Formula, Space group, Theory, net magnetic moment μ [μB/atom]
trigonal BaC3F, P-3m1, r²SCAN, 0.00
tetragonal cobalt zinc silicide (Co3ZnSi2), P4/mmm, r²SCAN, 0.29
W4Re2C5, R3m, r²SCAN, 0.00
V3Fe2SiN, Fd-3m, r²SCAN, 0.00
δ1-MoN, -, r2SCAN+rVV10, 0.00
monoclinic lithium tin sulfide (Li6Sn4S5), C2/m, r2SCAN+rVV10, 0.00
c-N4Zr3, -, r2SCAN+rVV10, 0.00
monoclinic indium sulfide (In11S16), C2/m, PBEsol, 0.00
PbSb2O6-type SrSb2O6, P-31m, r2SCAN+rVV10, 0.00
Cu2ZnO2, P41212, r²SCAN, 0.00
monoclinic nickel platinum silicide (NiPt7Si8), Pm, r²SCAN, 0.00
GeAs, Fm-3m, r²SCAN, 0.00
tetragonal intermetallic Sc2RhIr, P4/mmm, PBEsol, 0.00
rhombohedral rubidium rhodium telluride (RbRhTe2), R-3m, r2SCAN+rVV10, 0.00
mullite-type Al2Bi2Ga2O9, -, HSEsol, 0.00
Ta2NbNi2RuB4, Pmm2, PBEsol, 0.00